CuGeAsS (R3m)
functional: SevenNet-0 (machine-learned potential)
lowest optical phonon frequency at Γ (imaginary shown as negative): 55.43 cm^-1

HfZr4NbN6 (P3m1), Se substituting for N (site 6 of 6), 1 in 18
functional: r²SCAN
lattice parameter a: 3.256 Å
lattice constant c: 15.98 Å
average distance from the dopant site to its 6 nearest neighbors: 2.593 Å
relative change in volume per atom: 4.099 %

Hf3N8VZr4 (R-3m, No. 166)
functional: r²SCAN
lattice parameter a: 6.392 Å
lattice constant c: 15.75 Å

Cl4OS3U2 (R3m, No. 160)
functional: MS2
remark: doubtful: it includes the strain energy of another functional's geometry
ΔHf: -1.27 eV atom⁻¹

Sb4Te3 (R-3m, No. 166), Ni_Sb (3-fold site), 1 in 16
functional: MACE-MPA-0 (machine-learned potential)
substitutional energy: 0.94 eV

CoIrZr2 (P4/mmm, No. 123), Nb_Zr, 1 in 16
functional: HSE06
remark: not the ground state
density of electronic states g(E) within roughly 0.4 eV on either side of the Fermi level: 0.404 states/eV per atom
spin polarisation in the vicinity of the Fermi level: 37.99 %
total magnetization of the cell: 15.79 Bohr magnetons
maximum site-projected spin moment: 1.918 Bohr magnetons

Ca3InMg(001) (Cmcm, No. 63), 5.4 Å film
functional: PBEsol
surface energy: 0.63 J/m2

YScAg4 (P4/mmm), (110) surface, 10.1 Å film
functional: LDA
remark: doubtful: it includes the strain energy of another functional's geometry
surface energy: 1.29 J/m2

InAl2As2Sb (Pm)
functional: HSE12
theoretical largest energy gap near the Fermi level: 1.076 eV
theoretical E_LUMO − E_HOMO: 1.076 eV

Nb2RhAl3 (P63/mmc), (10-10) surface, 4.5 Å film
functional: HSE12
theoretical electronic band gap: 0.00 eV

Pd2Ti(001) (I4/mmm, No. 139), 17.2 Å film
functional: PBEsol
electron work function: 4.75 eV

BeP2(001) (C2/c, No. 15), 11.2 Å film
functional: HSE06
EA: 3.49 eV